Computed values

InGaZnO4 (space group P2/m), Sn on In's site next to a vacancy of In, Ga and Zn ordered in rows, charge -1, spin 1/2, on the In site with 6 O at a mean 2.19 Å and the In site with 6 O at a mean 2.19 Å, about C1 symmetry, nucleus: In with 6 O at 2.14 to 2.22 Å, 5.07 Å from the atom with the most spin by DD-PBE0 on HSE06 geometries (remark: the isotropic part lacks core polarization) -> Fermi contact hyperfine parameter a of ¹¹⁵In -5.11 MHz, anisotropic ¹¹⁵In hyperfine interaction constant b (A∥ = a + 2b) 0.25 MHz
hydrolytic Si–N scission by liquid H2O in a Si(NH2)3-NHSiF3 cluster representing silicon nitride, pure water, 3 explicit water molecules added, via the associative pathway by B3LYP-D4/C-PCM (remark: this method missed its lab check; probably overstates the barrier, as another protonated group would leave first; ωB97M-V's Si-N barriers are far below those from measured etch rates) -> ΔG at 25 °C from the lower to the upper of the two points defining the ωB97M-V barrier 86.6 kJ/mol
Al(CH3)I adsorbed on the Mo(111) surface by rev-vdW-DF2 (remark: some starts fell apart, so it may be short-lived) -> sum of net atomic Bader charges over the adsorbate -0.10 e, ΔΦ upon adsorption (1 adsorbate per 1.2 nm²) -0.03 eV, highest harmonic vibrational frequency of the adsorbate 2969 cm-1
amorphous SiO2 surface bearing 4.1 OH groups per nm², reaction W(CO)6 → W(CO)5* + CO at a full inhibitor layer of (dimethylamino)trimethylsilane (bound by SiMe3(NMe2) + H* → SiC3H9* + C2H7N; 2.8 per nm²), in-plane cell area 1.45 nm², pressure of the gas 10 Pa by transition-state theory on rev-vdW-DF2//r²SCAN+rVV10 (remark: not checked against measurements; an unconfirmed saddle; one patch of a glass that a learned potential made; the slab has a lower form; with estimated vibrations) -> Arrhenius activation energy Ea with the adsorbed state as initial state, T = 250 °C 2.30 eV, log10 of the surface reaction rate constant relative to the adsorbed state, k in s⁻¹, T = 250 °C -10.1, log10 kr (reverse reaction, kr in s⁻¹) at 250 °C 8.2, log10 γ (γ = reaction probability per collision) at 250 °C -23.2
bare W(110), reaction [C2H3O2]* + MoCl5 → Cl* + [C2H3O2]MoCl4* at a full inhibitor layer of acetic acid (bound by AcOH → C2H3O2* + ½ H2; 7.4 per nm²), less one molecule per cell,, 1.48 nm² cell by rev-vdW-DF2//r²SCAN+rVV10 (remark: not checked against measurements; from a constrained structure, not a true saddle; the true top may be higher) -> ΔE‡ relative to the separated reactants 1.51 eV
amorphous HfO2 surface bearing 6.7 OH groups per nm², reaction C3H7Cl2Si* + H* → C3H8 + Cl2Si* at a full inhibitor layer of trichloro(propyl)silane (bound by Si(nPr)Cl3 + H* → SiC3H7Cl2* + HCl; 2.5 per nm²), A = 1.19 nm² per cell by HSE06-D3(BJ)//r²SCAN+rVV10 (remark: r2SCAN+rVV10 missed its lab check on layers' densities and losses; one patch of a glass that a learned potential made) -> reaction energy excluding product desorption 0.18 eV, reaction energy with products at infinite separation 0.65 eV, product desorption energy 0.46 eV
adsorbed CO2 on the hydroxylated (-111) surface of monoclinic ZrO2, with 4.5 bridging OH groups per nm², molecular adsorption, coverage 0.75 nm⁻² by r²SCAN+rVV10 (remark: a bond of the surface opens) -> adsorbate charge state from Bader charge analysis (net charge, electron gain negative) -0.22 e, change in vacuum level on adsorption 0.40 eV
zincblende aluminium arsenide, C_Al defect by r²SCAN -> number of unpaired spins in charge state +1 0.0, number of unpaired spins in charge state 0 1, number of unpaired spins in charge state -1 0.0, C local moment for q = 0 (PAW sphere) 0.16 μ_B
CH3CNCH3 adsorbed on Si-terminated MnP-type RhSi(011) (axes b < a < c) by RPBE//rev-vdW-DF2 (remark: the same calculation in rev-vdW-DF2 missed its lab check) -> reaction energy to form it from the gases CH4, NH3 and H2 3.50 eV
silicon (100)-(2×1) surface in which every dimer carries one OH group and one hydrogen atom (OH always on the same side of the row), reaction O-H* + MoO2Cl2 → O-MoO2Cl* + HCl at a full inhibitor layer of (dimethylamino)trimethylsilane (bound by SiMe3(NMe2) + H* → SiC3H9* + C2H7N; 3.4 per nm²), less one molecule per cell,, in-plane cell area 1.18 nm², pressure of the gas 10 Pa by transition-state theory on r²SCAN+rVV10 (remark: not checked against measurements; an unconfirmed saddle; with estimated vibrations) -> log10 of the net turnover frequency in s⁻¹ at 250 °C, neglecting competing reactions -1.5, log10 of the net turnover frequency in s⁻¹ at 400 °C, neglecting competing reactions -1.4, log10 of the net turnover frequency in s⁻¹ at 550 °C, neglecting competing reactions -1.3
amorphous multicomponent oxide with In, Ga and Zn cations in a mole ratio of 2:1:2, O atom (neighbours Ga at 1.84 Å (which has 3 O), In at 2.12 Å (4 O), In at 2.24 Å (6 O); 3.06 Å from the defect) at an O vacancy (charge +1; the missing O was bonded to 2 In, 1 Ga and 1 Zn; nearest metals Ga at 1.8 Å, Zn at 1.9 Å, In at 2.7 Å, In at 2.8 Å and Zn at 3.3 Å) by r²SCAN (remark: not checked against measurements; a learned potential made the glass; this form is never the stable one in HSE06) -> isotropic ¹⁷O hyperfine constant a_iso -39.4 MHz, ¹⁷O hyperfine principal value (smallest in magnitude) -28.3 MHz, oxygen-17 principal hyperfine parameter A of intermediate magnitude -28.7 MHz, principal ¹⁷O hyperfine coupling constant of largest magnitude -61.3 MHz
3C-gallium monophosphide, V_P, in the q = +1 charge state by r²SCAN (remark: a lower structure may have been missed; this charge state may not be the stable one) -> distance from the vacancy site to its 2 nearest Ga neighbors 2.09 Å, vacancy–Ga distance (3rd to 4th nearest Ga atoms) 2.61 Å
structurally amorphous AuAl2, rapidly cooled from the liquid state by GGA-PBEsol (remark: a learned potential made the glass) -> min. Au–Au NN distance 2.74 Å, shortest Au–Al distance 2.43 Å, min. Al–Al NN distance 2.56 Å
Ru(0001), with a quarter layer of O in hcp hollows (2×2), band of the symmetric Ru-O stretch of O bonded to three Ru (mixed with the motion of the slab's own bonds; 4 modes per cell), in-plane cell area of 1.0 nm² by r²SCAN+rVV10 -> average length of the bonds undergoing the stretching vibration 2.004 Å, longitudinal interatomic force constant (Cartesian IFC) of the bond 8.8 eV/Å²